Calculated properties

Task: estimate the DFT-r2SCAN result for Na2CdSiO4 (space group I-4).
Answer: m$_{e}$* 0.45 m0

Q: What does DFT-r2SCAN give for Na$_{2}$PtTeO$_{6}$ (space group P-31c)?
A: The m$_{e}$* is 2.00 m0.